DFT results

Q: What does r²SCAN on HSE06 geometries give for Cr incorporated on the B sublattice (CrB) in c-boron nitride (charge -1, spin 2, about Cs symmetry, nucleus: B with 4 N at 1.50 to 1.59 Å, 2.59 Å from the atom with the most spin) (remark: the sign means little, as η is near 1)?
A: The ¹¹B quadrupolar coupling constant CQ is -0.54 MHz.